Calculations on Li9BiSb2 [Immm] (+1.5% equibiaxial strain in (001)) with GGA-PBEsol (remark: without LO-TO splitting) yield a maximum zone-center phonon frequency (no LO-TO splitting) of 392 cm^-1.
With GGA-PBEsol, we obtain for RbZn4As3 [P4/mmm] (+1% (001) biaxial strain, out-of-plane dimension fixed) (remark: without LO-TO splitting) a maximum zone-center phonon frequency (no LO-TO splitting) of 222 cm^-1.
Calculations on Hf3Nb3Pt2 [Pmm2] with GGA-PBEsol (remark: without LO-TO splitting) yield a maximum zone-center phonon frequency (no LO-TO splitting) of 283 cm^-1.
Calculations on HfAuSi2 [P4/nmm] with HSE06 hybrid DFT (remark: without LO-TO splitting) yield a maximum zone-center phonon frequency (no LO-TO splitting) of 302 cm^-1.
Calculations on Zr4IrRh3As4 [P-43m] with PET-OMAD-S+D3(BJ) (machine-learned potential) (remark: without LO-TO splitting) yield a maximum zone-center phonon frequency (no LO-TO splitting) of 256 cm^-1.
With PET-OMat-S (machine-learned potential), we obtain for TaVCo4Mo2 [P-4m2] (remark: without LO-TO splitting) a maximum zone-center phonon frequency (no LO-TO splitting) of 245 cm^-1.
Calculations on Ga5Al2N5Sb2 [R3m] with MACE-MPA-0 (machine-learned potential) (remark: without LO-TO splitting) yield a maximum zone-center phonon frequency (no LO-TO splitting) of 681 cm^-1.
Calculations on WCo2Cu [I4/mmm] with HSE06 hybrid DFT (remark: without LO-TO splitting) yield a maximum zone-center phonon frequency (no LO-TO splitting) of 276 cm^-1.
With EAM (force field), we obtain for Co3Pt2Cu [C2/m] (remark: without LO-TO splitting) a maximum zone-center phonon frequency (no LO-TO splitting) of 282 cm^-1.
With EAM (force field), we obtain for Ti5WCo4 [P4/mmm] (remark: without LO-TO splitting) a maximum zone-center phonon frequency (no LO-TO splitting) of 267 cm^-1.
With PET-OMat-S (machine-learned potential), we obtain for CoCuAl2 [I4/mmm] (remark: without LO-TO splitting) a maximum zone-center phonon frequency (no LO-TO splitting) of 341 cm^-1.
Calculations on FeWCl7 [P1] with PET-OMat-S+D3(BJ) (machine-learned potential) (remark: without LO-TO splitting) yield a maximum zone-center phonon frequency (no LO-TO splitting) of 408 cm^-1.